Computed values

1. As1 Ga1, vacancy–N defect pair (V_As–N_As), charge 0, spin 1/2, about C1 symmetry, nucleus: As with 4 Ga at 2.44 to 2.56 Å, 2.56 Å from the atom with the most spin: HSE (remark: this charge is never the stable one; the isotropic part lacks core polarization; in a test radical the isotropic part was over 25% off the all-electron value) isotropic hyperfine coupling to arsenic-75 176 MHz, axial hyperfine interaction parameter b for ⁷⁵As (where A∥ = a + 2b) 22.9 MHz